At the PBE level, SnTiBa2O6 in No. 38 (at the lattice parameters of Pb2TiSnO6) (remark: without LO-TO splitting) shows a highest Γ-point phonon frequency of 727 cm-1.